DFT results

ScNbGa2 (110) (P4/mmm, no. 123) (6.1 Å thick) was studied in MACE-MPA-0 (machine-learned potential), where its γ_surf equals 1.29 J/m2.

Within PET-OMat-S (machine-learned potential), ordered Zr0.5Ti0.5O2 (010) (P2_12_12, no. 18) (7.7 Å thick) is found to have a γ_surf of 1.11 J/m2.

Al2GeSiO7 (010) (Cm, no. 8) (3.9 Å thick) was studied in r²SCAN (remark: doubtful: it includes the strain energy of another functional's geometry), where its γ_surf equals 2.36 J/m2.

ordered CdSe0.5Te0.5 (11-20) (P3m1, no. 156) (6.7 Å thick) was studied in PET-OMAD-S (machine-learned potential), where its γ_surf equals 0.26 J/m2.

pyrite-type OsS2 (001) (Pa-3, no. 205) (8.5 Å thick) was studied in PBE, where its γ_surf equals 1.34 J/m2.

Within RPBE, Ga3As2Sb (11-20) (P3m1, no. 156) (4.1 Å thick) is found to have a γ_surf of 0.31 J/m2.

NiAg (11-20) (P-6m2, no. 187) (5.5 Å thick) was studied in EAM (force field), where its γ_surf equals 1.21 J/m2.

Within PBEsol, Mg2ZnO3 (11-20) (P-3m1, no. 164) (6.0 Å thick) is found to have a γ_surf of 1.98 J/m2.